formula, symmetry, method, surface formation energy [J/m²]
TiReB3 (010) surface, Cmcm, PBEsol, 2.78
Cu2Ga (01-12) surface, R3m, PBEsol, 1.37